Simulation summary

clean amorphous Al2O3, tricarbonyl(2,3-dimethylbutadiene)ruthenium adsorbed, 1.11 nm² surface unit cell / transition-state theory on r2SCAN+rVV10 (remark: one patch of a glass that a learned potential made) / Arrhenius activation energy of molecular desorption (250 °C) 1.14 eV / log10 of the prefactor of molecular desorption in s⁻¹ (250 °C) 19.4 / log10 of the rate constant of molecular desorption in s⁻¹ (150 °C) 5.8 / log10 of the rate constant of molecular desorption in s⁻¹ (250 °C) 8.4 / log10 of the rate constant of molecular desorption in s⁻¹ (350 °C) 10.2 / log10 of the rate constant of molecular desorption in s⁻¹ (450 °C) 11.4
OH-terminated amorphous HfO2 (6.7 OH nm⁻²), tetraisopropoxohafnium adsorbed on a full inhibitor layer of (dimethylamino)trimethylsilane (bound by SiMe3(NMe2) + H* → SiC3H9* + C2H7N; 2.5 per nm²), less one molecule per cell,, 1.19 nm² surface unit cell / transition-state theory on HSE06-D3(BJ)//r2SCAN+rVV10 (remark: not checked against measurements; one patch of a glass that a learned potential made; with estimated vibrations) / Arrhenius activation energy of molecular desorption (250 °C) 1.30 eV / log10 of the rate constant of molecular desorption in s⁻¹ (150 °C) 4.3 / log10 of the rate constant of molecular desorption in s⁻¹ (250 °C) 7.3 / log10 of the rate constant of molecular desorption in s⁻¹ (350 °C) 9.3
disordered RuO2/Ru(0001) with 3.8 OH nm⁻², a stand-in for ruthenium's native oxide, tetrakis(ethylmethylamido)hafnium adsorbed, 1.57 nm² surface unit cell / transition-state theory on rev-vdW-DF2//r2SCAN+rVV10 (remark: not checked against measurements; a lower, reacted state exists; includes a change of the surface's moments; includes a rearrangement of the surface; its electronic state is in doubt; one patch of a glass that a learned potential made) / Arrhenius activation energy of molecular desorption (250 °C) 1.93 eV / log10 of the rate constant of molecular desorption in s⁻¹ (150 °C) -0.7 / log10 of the rate constant of molecular desorption in s⁻¹ (250 °C) 3.7 / log10 of the rate constant of molecular desorption in s⁻¹ (350 °C) 6.6 / log10 of the rate constant of molecular desorption in s⁻¹ (450 °C) 8.8
a-Si3N4 surface at coverages of 4.3 nm⁻² for F and 4.3 nm⁻² for NH, bis(ethylcyclopentadienyl)ruthenium adsorbed, 1.16 nm² surface unit cell / transition-state theory on ωB97M-V//r2SCAN+rVV10 (remark: not checked against measurements; crowded by its periodic images; one patch of a glass that a learned potential made; the slab has a lower form) / Arrhenius activation energy of molecular desorption (250 °C) 0.87 eV / log10 of the rate constant of molecular desorption in s⁻¹ (150 °C) 6.9 / log10 of the rate constant of molecular desorption in s⁻¹ (250 °C) 8.9 / log10 of the rate constant of molecular desorption in s⁻¹ (350 °C) 10.2 / log10 of the rate constant of molecular desorption in s⁻¹ (450 °C) 11.2
Si(100)-2×1 fully covered by H–Si–Si–OH dimers with the same orientation along the row, HfCl4 adsorbed on a full inhibitor layer of (dimethylamino)trimethylsilane (bound by SiMe3(NMe2) + H* → SiC3H9* + C2H7N; 3.4 per nm²), less one molecule per cell,, 1.18 nm² surface unit cell / transition-state theory on r2SCAN+rVV10 (remark: not checked against measurements; with estimated vibrations) / Arrhenius activation energy of molecular desorption (250 °C) 0.98 eV / log10 of the prefactor of molecular desorption in s⁻¹ (250 °C) 18.2 / log10 of the rate constant of molecular desorption in s⁻¹ (150 °C) 6.5 / log10 of the rate constant of molecular desorption in s⁻¹ (250 °C) 8.8 / log10 of the rate constant of molecular desorption in s⁻¹ (350 °C) 10.3
amorphous SiO2 with 4.1 OH per nm², Si(NCO)4 adsorbed on a full inhibitor layer of (dimethylamino)trimethylsilane (bound by SiMe3(NMe2) + H* → SiC3H9* + C2H7N; 2.8 per nm²), 1.45 nm² cell / transition-state theory on optB88-vdW//r2SCAN+rVV10 (remark: not checked against measurements; one patch of a glass that a learned potential made; the slab has a lower form; with estimated vibrations) / Arrhenius activation energy of molecular desorption (250 °C) 0.86 eV / log10 of the rate constant of molecular desorption in s⁻¹ (150 °C) 7.5 / log10 of the rate constant of molecular desorption in s⁻¹ (250 °C) 9.5 / log10 of the rate constant of molecular desorption in s⁻¹ (350 °C) 10.8
pristine Mo(110), MoCl5 adsorbed on a full inhibitor layer of 1,3-diisopropylimidazol-2-ylidene (bound by IiPr → C9H15N2* + ½ H2; 2.0 per nm²), 1.54 nm² surface unit cell / transition-state theory on r2SCAN+rVV10 (remark: not checked against measurements; each molecule is taken to wait as the bound ion; the adsorbed precursor is ionized, so this holds only at about one per cell; the reference layer relaxed to a lower form; with estimated vibrations) / Arrhenius activation energy of molecular desorption (400 °C) 2.51 eV / log10 of the prefactor of molecular desorption in s⁻¹ (400 °C) 16.8 / log10 of the rate constant of molecular desorption in s⁻¹ (250 °C) -7.4 / log10 of the rate constant of molecular desorption in s⁻¹ (400 °C) -2.0 / log10 of the rate constant of molecular desorption in s⁻¹ (550 °C) 1.5
unpassivated (111)-oriented CoSi2 with a terminal Si-Co-Si trilayer, RuO4 adsorbed, 1.10 nm² surface unit cell / transition-state theory on optB88-vdW//r2SCAN+rVV10 (remark: not checked against measurements) / Arrhenius activation energy of molecular desorption (250 °C) 5.01 eV / log10 of the rate constant of molecular desorption in s⁻¹ (150 °C) -42.0 / log10 of the rate constant of molecular desorption in s⁻¹ (250 °C) -30.6 / log10 of the rate constant of molecular desorption in s⁻¹ (350 °C) -22.8 / log10 of the rate constant of molecular desorption in s⁻¹ (450 °C) -17.2